Crystal, Space group, System, Method, Remark, Result, expt.
orthorhombic Al2In2PAsSb2, Fmm2, -, HSE, -, calculated bandgap 0.85 eV, -
trigonal WTiSi3C5, P3m1, "ε_[11-20] = -1.6%, uniaxial", r²SCAN, -, V/N 11.3 A^3/atom, -
SnGeSi2O8, Immm, -, r²SCAN, -, "speed of sound (shear waves, polycrystal) 5.227 km s⁻¹; Debye temperature (elastic) 824.4 K", -
MnGe2SeTe2, P3m1, -, LDA, not the ground state; without LO-TO splitting, maximum zone-center phonon frequency (no LO-TO splitting) 181 cm⁻¹, -
tetragonal Zr2PdBi3, P-4m2, -, PET-MAD-S 1.6 (machine-learned potential), -, V/N 24.3 A^3/atom, -
CsLiPtF6, P312, -, HSE, without LO-TO splitting, maximum zone-center phonon frequency (no LO-TO splitting) 607 cm⁻¹, -
cubic Ba2CdH6, Fm-3m, -, optB88-vdW, without LO-TO splitting, maximum zone-center phonon frequency (no LO-TO splitting) 1213 cm⁻¹, -
rhombohedral Na3TeO3F3, R3, at a pressure of 12 GPa, GGA-PBEsol, -, wavenumber of the lowest-lying optical phonon at the Brillouin zone centre (negative if imaginary) 144.8 cm⁻¹, -
monoclinic Na3LiSr2O4, Cm, +1% biaxial strain parallel to (100), r²SCAN, -, lattice constant a 13.96 Å; lattice parameter b 3.690 Å; lattice constant c 6.409 Å; crystallographic density Dx 3.563 g/cm^3; average nearest-neighbor distance ⟨dNN⟩ 2.269 Å; min. O–1NN distance 1.982 Å, -
BiSbAs2, R3m, +1% uniaxial strain along [1-100], rVV10, -, V/N 30.1 A^3/atom, -
triclinic Y2In2Se3S3, P1, -, r²SCAN, doubtful, mh* (harmonic average over directions) 0.956 m_e, -
1T-NbSe2, P-3m1, "+1.5% strain along the [1-100] axis, no transverse cell relaxation", LDA, -, calculated bandgap 0.00 eV, "unstrained NbSe2 (P63/mmc): band gap = 0 eV (a metal, no gap)"
monoclinic Be2Sn2P3Sb, C2, -, HSE, -, average distance from the Sb site to its 2 nearest neighbors 2.426 Å, -
tetragonal Hg4SSe3, P-4m2, -, Stillinger-Weber (force field), -, B0 55 GPa, -
orthorhombic ZnTiO3, Cmc2_1, "ε_[010] = +3%, uniaxial", r²SCAN, without LO-TO splitting, maximum zone-center phonon frequency (no LO-TO splitting) 764 cm⁻¹, -
cubic LuPd4In, F-43m, -, HSE, without LO-TO splitting, maximum zone-center phonon frequency (no LO-TO splitting) 293 cm⁻¹, -
wurtzite BeO, P6_3mc, "+2% biaxial strain in (10-10), no Poisson relaxation", GGA-PBEsol, -, wavenumber of the lowest-lying optical phonon at the Brillouin zone centre (negative if imaginary) 317.4 cm⁻¹; average ε∞ 3.138; polarization-averaged long-wavelength refractive index 1.771, "unstrained BeO (P63mc): electronic permittivity = 3 (optical dielectric constant); unstrained BeO (bromellite (wurtzite type), P63mc): refractive index = 1.719 (at 589 nm)"
tetragonal Ni5GeSn, P4/mmm, -, BLYP, -, V/N 14.2 A^3/atom, -
tetragonal ZrTe, P4/nmm, -, r²SCAN, without LO-TO splitting, maximum zone-center phonon frequency (no LO-TO splitting) 201 cm⁻¹, -
La6As2SbBi3, C2/m, at 6 GPa, HSE, -, DOS within ~0.4 eV of EF 0.121 states/eV per atom, -
Cs3RbTlBr5, P1, -, HSE, -, calculated bandgap 4.82 eV, -
hexagonal Mo4ZnGeC2, P-6m2, -, HSEsol, -, DOS within ~0.2 eV of EF 0.374 states/eV per atom, -
tetragonal CaNiCuSi2, I-4m2, -, GGA-PBEsol, -, "ρ0λ within the basal plane 10.13 10⁻¹⁶ Ω m²; product of resistivity and electron mean free path along the c direction 9.759 10⁻¹⁶ Ω m²; VRH Poisson's ratio 0.277; longitudinal wave speed cL in a polycrystal 6.321 km s⁻¹; speed of sound (shear waves, polycrystal) 3.513 km s⁻¹; Debye temperature (elastic) 469.1 K", -
cubic ZrMoZn4, F-43m, "+1% biaxial strain in (111), no Poisson relaxation", GGA-PBEsol, without LO-TO splitting, maximum zone-center phonon frequency (no LO-TO splitting) 318 cm⁻¹, -